DFT results

HSE06-D3(BJ)//r2SCAN+rVV10 gives the reaction O-H* + AlMe3 → O-AlMe2* + CH4 (first ligand exchange) on Si(100)-(2×1), with one OH and one H on each dimer, and every OH on the same side of the row (1.18 nm² cell) (remark: not checked against measurements) a reactant Ead (negative for exothermic adsorption) of -1.31 eV, a net energy change from isolated reactants to isolated products of -2.36 eV, a reaction energy ΔE at the best site sampled, with reactants and products at infinite separation of -2.51 eV, an energy change on going from infinitely separated reactants to surface-bound products, before any desorb of -2.54 eV and a ΔE_des (gaseous product) of 0.18 eV.
r2SCAN+rVV10//rev-vdW-DF2 predicts that the reaction Si2H6* → 2 SiH3* on Si-terminated tetragonal MoSi2(112) precovered with 7.3 O per nm² (1.24 nm² cell) (remark: the same calculation in rev-vdW-DF2 missed its lab check on clean surfaces' barriers; the layer has a lower arrangement that the search missed; the surface itself rearranges; counts from the reactant's rearranged layer; may include a further rebuilding of the surface; DFT didn't follow the whole path) has a transition-state destabilisation relative to the clean surface, both energies referenced to the gas (positive = less stable) of -0.17 eV.
r²SCAN gives a K-on-Al substitution (K_Al) in aluminum nitride AlN (in its lowest form at each charge) (remark: the spin is unsure; not checked against measurements) a charge-state transition level (−1/0) referenced to the VBM of 1.19 eV, a d(ET − EV)/dp, 0/-1 level of 2 meV/GPa and a pressure coefficient of EC − ε(0/-1) of 40 meV/GPa.
r²SCAN predicts that an O atom (bonded to 2 Ga and 2 Zn; 2.84 Å from the defect) at an O vacancy holding one H (charge +1; as H on metal; the missing O was bonded to 2 Ga and 1 Zn; nearest metals Ga at 1.8 Å, Zn at 2.0 Å, Ga at 2.7 Å, Zn at 3.1 Å and Zn at 3.6 Å) in low-density amorphous InGaZnO4 (5.24 g/cm³) (remark: not checked against measurements; a learned potential made the glass; without the cell's charged background, about 0.2 eV higher per unit of positive charge; with the core hole its sign may differ) has an O 1s binding energy shift in the initial-state approximation, relative to the O mean in the pristine film of 0.74 eV and a defect-induced initial-state shift in the O 1s binding energy of the same atom of 0.00 eV.
r2SCAN on r2SCAN+rVV10 geometries gives a free-standing (011) slab of polar orthorhombic (Pca21) ZrO2 with 8 cation layers (polar axis c, with 1 × (O replaced by NH) on each face per 38 Å² cell, faces named by its polarization as cut) (remark: not checked against measurements) an E_rel of the parent crystal (reference: bulk monoclinic P21/c) of 50.0 meV per cation.
ωB97M-V//r2SCAN+rVV10 gives tricarbonyl(1,3-cyclohexadiene)ruthenium adsorbed on a full inhibitor layer of (dimethylamino)trimethylsilane (bound by SiMe3(NMe2) + H* → SiC3H9* + C2H7N; 2.8 per nm²) on amorphous SiO2 with 4.1 OH per 100 Å² of surface (1.45 nm² cell) (remark: not checked against measurements; one patch of a glass that a learned potential made; the slab has a lower form) a ΔE_ads for the molecularly adsorbed state (negative = stable) of -0.64 eV.
RPBE ΔSCF on r2SCAN+rVV10 geometries predicts that a C atom (in C5H4N; bonded to H and 2 C; one of 3 alike) of reacted pyridine (split into C5H4N (on Ir and O) and H (on Ir)) on Ir(111), with a quarter layer of O in fcc hollows (2×2) (coverage 0.98 per nm²) (remark: not checked against measurements; other products may be lower) has a core-level C 1s binding-energy shift (relative to C bonded to H and 2 C in gaseous pyridine, 1.39 and 1.39 Å from its heavy neighbours, after adding the adsorbate-free surface's work function) of -1.22 eV.
ωB97X-D3(BJ) predicts that gaseous RhH2F⁺ (quartet, rearranged, cation of: fluorodihydridorhodium) (remark: a ground state's spin is unsure) has a ZPVE of 0.430 eV.